DFT results

Task: estimate the r2SCAN meta-GGA result for the 24 Ga atoms in amorphous InGaZnO4 of low density (5.53 g/cm³) (defect-free, quenched sample 7) (remark: such values missed their lab check; a learned potential made the glass).
Answer: mean size of the quadrupole coupling C_Q of ⁷¹Ga (over all) 17.5 MHz, mean size of the quadrupole coupling C_Q of ⁷¹Ga (over the 18 bonded to 4 O) 17.8 MHz and mean size of the quadrupole coupling C_Q of ⁷¹Ga (over the 5 bonded to 5 O) 13.8 MHz